First-principles data

Within OFR2, Pd4CoNi [P4/nmm] is found to have a N(E) within ~0.4 eV of EF of 1.098 states/eV per atom, a spin polarization near EF of -58.78 % and a maximum atom-resolved spin moment of 2.058 Bohr magnetons. A sheet of CaMgSbI (two layers, turned 180°, I over I) was studied in r2SCAN+D3(BJ), where its EA equals 3.6 eV. BaSrGaNbO6 [F-43m] (1 + 1 superlattice) was studied in r2SCAN+rVV10, where its directionally averaged hole effective mass (harmonic mean) equals 1.260 m_0. Within r2SCAN-L, a nanosheet of GaAlSeS (remark: doubtful) is found to have an EA of 3.3 eV. Within GGA-PBEsol, MoNi₃ [P6₃/mmc] is found to have a theoretical electronic band gap of 0.0 eV. TaNbS4 [R3m] (2 + 2 superlattice) was studied in r2SCAN+D3(BJ), where its volume per atom equals 19 Å³ per atom. Within GGA-PBEsol, CaCoSn [P4/nmm] is found to have a volume per atom of 22 Å³ per atom. Within r²SCAN, MoWN4 [P-6m2] (1 + 1 superlattice) is found to have a directionally averaged hole effective mass (harmonic mean) of 0.425 m_0. Within PET-MAD-S 1.6 (machine-learned potential), PdPtIn₃Ga [Cmme] ((1,1) superlattice) is found to have a ΔEf of -0.5 eV per atom. Within HSE12, BaSrMgZnN [Pmmm] ((1,1) superlattice) is found to have a theoretical electronic band gap of 0.0 eV. AgAuIn4 [P-6m2] (1 + 1 superlattice) was studied in DFT-LDA, where its N(E) within ~0.4 eV of EF equals 0.357 states/eV per atom. Sc₄AuCuAgCd [R3m] ((1,1) superlattice) was studied in HSE, where its volume per atom equals 20 Å³ per atom. MoRuSi [Pnma] was studied in r²SCAN, where its a-axis lattice constant equals 6.235 Å, its unit cell dimension b equals 3.765 Å, its unit-cell parameter c equals 7.123 Å, its calculated density equals 8.943 g/cm^3, its mean NN distance equals 2.443 Å and its Ru–neighbour distance averaged over the 4 closest atoms equals 2.372 Å. Within MS-PBEl, BaSrSb4 [Pm] (1 + 1 superlattice) (remark: doubtful: it includes the strain energy of another functional's geometry) is found to have a ΔEf of -0.7 eV per atom. W₆SnPb [F4₁32] ((2,2) superlattice) was studied in r²SCAN, where its volume per atom equals 17 Å³ per atom. BaNiPdGa [P2/m] ((1,1) superlattice) was studied in SevenNet-0 (machine-learned potential), where its polycrystalline shear modulus in the Voigt-Reuss-Hill approximation equals 20.70 GPa, its E_VRH equals 54.90 GPa, its Poisson's ratio (Hill) equals 0.326, its longitudinal sound velocity vl (polycrystalline) equals 3.468 km/s, its S-wave velocity of the polycrystalline material equals 1.763 km/s and its ΘD (elastic) equals 206.2 K. Within optB88-vdW, NiPtZn₆ [P4/mmm] ((1,1) superlattice) is found to have a ΔEf of -0.4 eV per atom. Y₃ZrIr₂Rh₂ [P4/mmm] ((4,4) superlattice) was studied in PET-OMAD-S (machine-learned potential), where its bulk modulus B equals 132 GPa. Within r²SCAN, Nb₆GeSb [P4̄m2] ((2,2) superlattice) is found to have a volume per atom of 18 Å³ per atom. Sr₂GaNbO₆ [Fm3̄m] was studied in r²SCAN, where its volume per atom equals 12 Å³ per atom. Within r²SCAN, beta-Cr2N [P-31m] is found to have a ΔEf of -0.3 eV per atom. As measured, Cr2N (P-31m) has a formation enthalpy of -0.364 eV/atom (298 K). CdHgMg₄S₂Te₃Se [Cm] ((2,2) superlattice) was studied in r²SCAN, where its theoretical electronic band gap equals 1.0 eV. Within PBEsol+DMFT, NbAs₂ [C2/m] is found to have a largest lasting magnetic moment of any d shell in the paramagnetic regime of 0.004 Bohr magnetons, a max. d-shell μ_inst of 1.710 Bohr magnetons and a quasiparticle mass enhancement 1/Z of 1.059. Within r²SCAN, Nb2Te2S [C2/m] is found to have a calculated density of 6.902 g/cm^3, a mean NN distance of 2.621 Å, an a-axis lattice constant of 14.97 Å, a unit cell dimension b of 3.463 Å, a unit-cell parameter c of 10.28 Å and a β (conventional cell) of 121.4 °. Within GGA-PBEsol, Nb2Ir3Ru3 [P-3m1] (2 + 2 superlattice) is found to have a ΔEf of -0.4 eV per atom. Within EAM (force field), W₂Pt₂AlCu [P2₁/m] ((2,2) superlattice) is found to have a volume per atom of 15 Å³ per atom. MgMnSe2 [P4/nmm] (4 + 4 superlattice) was studied in GGA-PBEsol (remark: not the ground state), where its theoretical electronic band gap equals 0.0 eV. Within WC, AgAu [P4/nmm] ((2,2) superlattice) is found to have a N(E) within ~0.4 eV of EF of 0.281 states/eV per atom. Within BLYP, HfGe₂ [Cmcm] (remark: doubtful: it includes the strain energy of another functional's geometry) is found to have a ΔEf of -0.2 eV per atom. Within DFT-LDA, CaFeRuNi₃ [P6/mmm] ((1,1) superlattice) is found to have a theoretical electronic band gap of 0.0 eV. Within MACE-MPA-0 (machine-learned potential), Hf2CoNi [P21/m] is found to have a bulk modulus B of 141 GPa. Ti₂Ni₃CuGa₂ [P3m1] was studied in PET-OMat-S (machine-learned potential), where its volume per atom equals 14 Å³ per atom.